First-principles data

At the r2SCAN meta-GGA level, CrN (I4/mmm) (+2% biaxial strain in the (110) plane, other dimensions held) shows a near-Fermi-level density of states (DOS, window half-width ≈ 0.4 eV) of 0.129 states/eV per atom, a largest local magnetic moment (spin contribution) of 2.703 μB, a strain-induced change in total energy of 15.38 meV atom⁻¹ and a mean in-plane stress (negative in compression) of 13.04 GPa. Experiment gives unstrained CrN (orthorhombic, Pnma) an ordered moment of 2.4 μB (for Cr).

According to M06-SX, trigonal Pb$_2$Cd$_3$SnS$_6$ (P3m1) has a theoretical band gap of 1.0 eV.

According to r2SCAN meta-GGA, orthorhombic CrPt (Pmma) has a magnetic moment per atom of 0.0 μB/atom.

At the GFN1-xTB (tight binding) level, karrooite (MgTi$_2$O$_5$) (+0.8% biaxial strain in the (010) plane) shows a hole conductivity effective mass (directional harmonic mean) of 0.779 m_0, a strain-induced change in total energy of 0.892 meV atom⁻¹ and a mean in-plane stress (negative in compression) of 1.779 GPa.

According to DFT (PBEsol), orthorhombic CoPt$_5$ (Cmmm) has a lattice parameter along the a axis of 3.850 Å, a unit cell dimension b of 11.60 Å, a c-axis length of 3.866 Å, a mass per unit volume of 19.90 g/cm^3 and a mean nearest-neighbour distance of 2.689 Å.

At the HSE06 hybrid DFT level, a free-standing 2D crystal of Ge$_2$Bi$_2$Te$_5$ shows a theoretical minimum direct band gap of 1.282 eV.

According to DFT (PBEsol), Cr4Ru (I4/m) (-3% biaxial strain in the (100) plane, other dimensions held) has a near-Fermi-level density of states (DOS, window half-width ≈ 0.2 eV) of 1.068 states/eV per atom, a strain-induced change in total energy of 47.76 meV atom⁻¹ and a mean in-plane stress (negative in compression) of -23.42 GPa.

At the HSE06 hybrid DFT level, orthorhombic CaHfN$_2$ (Imma) (P-1 order) (remark: doubtful: it includes the strain energy of another functional's geometry) shows an E$_{form}$ of -1.5 eV per atom.

At the TASK level, orthorhombic Sn$_2$SeTe (Pmn2$_1$) (+2.4% uniaxial strain along [100], other dimensions held) shows a CBM effective mass of 0.24 m_0.

According to DFT (PBEsol), hexagonal ZnCN$_2$ (P6$_3$/mmc) (remark: doubtful) has a hole conductivity effective mass (directional harmonic mean) of 1.111 m_0.

At the HSE06+D3 level, orthorhombic CS$_2$ (Cmce) (+4.5% biaxial strain in the (010) plane) shows a longest center-to-vertex distance in the C coordination polyhedron of 1.543 Å and a perpendicular strain ε$_⊥$ along the (010) normal of -3.722 %.

According to DFT (PBEsol), a free-standing 2D crystal of TaSSe (+3% uniaxial strain along a shortest lattice vector) has a min. optical phonon freq. at Γ (imag. as negative) of 158.0 1/cm.

At the r2SCAN meta-GGA level, hexagonal LaCuPb (P6$_3$mc) (-0.75% biaxial strain in the (10-10) plane) shows a c-axis length of 7.929 Å, a mass per unit volume of 8.992 g/cm^3, a mean nearest-neighbour distance of 2.882 Å, a minimum first-shell coordination distance d$_{min}$ of Cu of 2.768 Å, a longest center-to-vertex distance in the Cu coordination polyhedron of 3.367 Å and a perpendicular strain ε$_⊥$ along the (10$\bar{1}$0) normal of 0.584 %.

At the EAM (force field) level, tetragonal FeNi$_9$Cu$_2$ (P4/mmm) (-1.2% uniaxial strain along [001]) shows a strain-induced change in total energy of 0.567 meV atom⁻¹ and a uniaxial stress (tension positive) of -1.330 GPa.

According to DFT (PBEsol), tetragonal Fe$_5$CoPd$_2$Ni$_2$ (P4/mmm) (-2% biaxial strain in the (001) plane) has a magnetic moment per atom of 1.7 μB/atom.

According to PBEsol+D3, tetragonal CSe$_2$ (P4$_2$/mnm) (+2.25% shear strain between [110] and [001]) has a theoretical band gap of 2.0 eV.

According to mBEEF, ramsdellite-type TiO$_2$ (+1.5% uniaxial strain along [010]) has a theoretical band gap of 3.0 eV. When unstrained TiO2 (phase not stated) is measured, the band gap is 3.2 eV.

According to r2SCAN+rVV10, TiZrVS6 (P3m1) has a near-Fermi-level density of states (DOS, window half-width ≈ 0.2 eV) of 0.194 states/eV per atom, a spin polarization ratio near the Fermi energy of 81.99 % and a largest local magnetic moment (spin contribution) of 1.281 μB.

According to v2-sregTM, rhombohedral MgMnIr$_2$ (R$\bar{3}$m) has a near-Fermi-level density of states (DOS, window half-width ≈ 0.4 eV) of 0.555 states/eV per atom and a largest local magnetic moment (spin contribution) of 3.234 μB.

At the OFR2 level, orthorhombic MgLaNO (Pca2$_1$) shows a hole conductivity effective mass (directional harmonic mean) of 0.914 m_0.

According to DFT (PBEsol), rhombohedral DyAgCu$_3$Au (R3m) has a spin polarization ratio near the Fermi energy of -65.47 % and a largest local magnetic moment (spin contribution) of 4.658 μB.

According to PET-OMAD-S (machine-learned potential), tetragonal GeIn$_2$Te$_4$ (I$\bar{4}$m2) has a V/N of 29 Å³/atom.

At the MACE-MPA-0 (machine-learned potential) level, monoclinic Pb$_2$Cd$_6$Se$_7$S (Cm) shows a V/N of 25 Å³/atom.

According to r2SCAN+rVV10, monoclinic TaPdTe$_4$ (Cm) (-0.5% biaxial strain in the (100) plane) has a V/N of 27 Å³/atom.